Simulation summary

Task: estimate the LAK on r2SCAN geometries result for an O atom (bonded to 3 Ga; 3.62 Å from the defect) at an O vacancy with one H 3.0 Å away (charge -1; as H on metal; the missing O was bonded to 2 Ga and 2 Zn; the metals nearest to the vacant site are Ga at 1.1 Å, Ga at 1.7 Å, Zn at 2.5 Å, Ga at 3.2 Å and Zn at 3.4 Å) in a-Ga-Zn-O (cation ratio Ga:Zn = 2:1) (remark: such values missed their lab check; a learned potential made the glass; metals trap two of the electrons; includes a lasting rearrangement of the glass).
Answer: ¹⁷O QCC (C_Q) 5.83 MHz

Task: estimate the hybrid DFT (HSE06) result for the arsenic-copper pair (As_Ga–Cu_Ga) in GaAs (lowest-energy configuration for each charge state).
Answer: formation energy relative to the unstrained crystal at -1.5% hydrostatic volume strain, charge -1, Fermi energy at the valence band edge 13 meV, formation energy relative to the unstrained crystal at +1.5% hydrostatic volume strain, charge -1, Fermi energy at the valence band edge -15 meV, formation energy relative to the unstrained crystal at -2% biaxial strain in the (001) plane, most stable orientation, defect charge -1, Fermi energy at the valence band edge -82 meV, formation energy relative to the unstrained crystal at +2% biaxial strain in the (001) plane, most stable orientation, defect charge -1, Fermi energy at the valence band edge -179 meV, strain-induced shift in formation energy for the lowest-energy defect orientation, uniaxial stress along [110], -1% strain, q = -1, EF = E_VBM -67 meV and strain-induced shift in formation energy for the lowest-energy defect orientation, uniaxial stress along [110], +1% strain, q = -1, EF = E_VBM -55 meV

Task: estimate the PBEsol ΔSCF on r2SCAN+rVV10 geometries result for an O atom (in C2CoNO3; bonded to C; one of 2 alike) of the adsorbed product of the step Co(CO)3(NO) → Co(CO)2(NO)* + CO on α-cristobalite SiO2(101) with 4.9 single silanols per nm² (coverage 0.61 per nm²) (remark: its lab check passed, but had no case like this; the product may have lower forms).
Answer: O 1s BE (vs. E_vac of the adsorbate-free surface, one-point calibration to experiment) 539.05 eV and EB(O 1s) − EB(substrate O 1s) 1.11 eV

Task: estimate the DFT (r2SCAN) result for an O atom (bonded to 1 Ga and 3 Zn at 1.92 to 2.07 Å) in a-Ga-Zn-O (cation ratio Ga:Zn = 1:2) (pristine structure from quench run 6) (remark: such values missed their lab check; a learned potential made the glass).
Answer: ¹⁷O QCC (C_Q) -2.15 MHz and quadrupolar asymmetry 0.48

Q: What does HSE06 on r2SCAN geometries give for an In atom (bonded to 6 O at 2.12 to 2.30 Å) in amorphous In-Zn oxide (In:Zn = 5:1) (defect-free, quenched sample 6) (remark: such values missed their lab check, which had only other elements; a learned potential made the glass)?
A: The indium-115 quadrupolar coupling C_Q is 129 MHz.

Q: What does r2SCAN molecular dynamics give for one impact of a neutral 50 eV Ar atom on restructured amorphous Si3N4 with fluorine and NH (at 30° polar incidence onto a 0 K slab, trajectory passing 0.63 Å from N 1.0 Å below the top and 1.27 Å from H 0.8 Å below the top, depths measured from the host's highest atom, positive downward, negative above) (remark: one trajectory, not a mean; a learned potential made the glass)?
A: The potential energy gain after 24.2 fs is 13.98 eV, the potential energy gain after 28 fs is 11.27 eV, the potential energy gain after 51.1 fs is 23.77 eV, the potential energy gain after 89.9 fs is 29.25 eV, the potential energy gain after 110.1 fs is 28.39 eV and the potential energy gain after 146.5 fs is 25.73 eV.

Q: What does transition-state theory on r2SCAN+rVV10 give for the reaction Si-O + H2 → Si-H + H-O of one molecule with one Si-O bond in borosilicate glass with four B to 15 Si (modelled as Si30B8O72) (at one 1.62 Å bond picked as typical, with the attacked Si bonded to 4 O, and the leaving O to 2 Si at an angle of 136° to the bond) (remark: not checked against measurements; the glass is a bond-switching model; no tunnelling or back reaction)?
A: The log₁₀ A (pre-exponential factor A in s⁻¹, with zero-point correction, 25 °C) is 11.5, the log10 of the rate constant in s⁻¹ from the pre-reaction complex at 400 °C is -7.9, the log10 of the reaction rate per bond in s⁻¹ at 400 °C, in equilibrium with the gas at 1 bar is -13.8, the log₁₀ A (pre-exponential factor A in s⁻¹, with zero-point correction, 400 °C) is 11.4, the log10 of the rate constant in s⁻¹ from the pre-reaction complex at 900 °C is 0.2 and the log10 of the reaction rate per bond in s⁻¹ at 900 °C, in equilibrium with the gas at 1 bar is -5.1.

Task: estimate the PBEsol ΔSCF on r2SCAN+rVV10 geometries result for an S atom (bonded to H and C, and to Hf of the surface; donating an H bond to O) of intact adsorbed BuSH on clean (-111) face of HfO2 in the monoclinic phase (adsorbed at a surface density of 0.76 × 10¹⁴ per cm²) (remark: not checked against measurements).
Answer: core-level S 2p3/2 binding-energy shift (relative to S bonded to H and C in gaseous BuSH) -0.67 eV

Task: estimate the CCSD(T)//ωB97X-D3(BJ) result for the gas-phase ion-pair formation e⁻ + WF2Cl4 → WF2Cl3⁺ + Cl⁻ + e⁻ (remark: not checked against measurements; some of this molecule's thresholds have a large triples correction).
Answer: thermochemical threshold at 0 K 7.50 eV

Task: estimate the PBEsol on r2SCAN+rVV10 geometries result for perovskite BaTiO3:La,Al (6 La_Ba + 6 Al_Ti per 8 f.u.) (one quasi-random cell, stress-free, space group Ama2, pseudocubic axes a ≤ b ≤ c) (remark: this method missed its lab check).
Answer: a-axis high-frequency permittivity ε∞ 5.19, clamped-ion permittivity along the b axis 5.13 and optical permittivity ε∞ along c 5.13

Q: What does r2SCAN+rVV10 give for a free-standing (101) film of 8 cation layers cut from polar orthorhombic (Pca21) Hf0.5Zr0.5O2 (polar axis c, Hf and Zr in alternate planes, with 3 HF taken up on each face per 37 Å² cell) (remark: not checked against measurements; it may have no barrier to the lower form; only metastable)?
A: The average M–(μ_2-OH) bond length at the P− surface is 2.15 Å, the mean Bader charge on OH bonded to 2 cations at the negative polar face is -0.66 e, the ⟨d(M–H2O)⟩ for H2O bound to 1 cation on the P− face is 2.25 Å and the mean Bader charge of H2O ligands bound to 1 cation on the face at the negative end of the polarization is 0.07 e.

Q: What does rev-vdW-DF2 give for the reaction SiCl4* → SiCl3* + Cl* on Si-terminated tetragonal MoSi2(112) precovered with 1.8 C6H6 per nm² (1.65 nm² cell)?
A: The stretched Si-Cl bond length in the TS geometry (bond breaking) is 2.10 Å, the magnitude of the TS imaginary frequency with the slab atoms held fixed is 98 cm^-1, the Bader charge on the adsorbate in the transition state (net) is -0.35 e and the ZPE difference between transition state and initial state is -0.03 eV.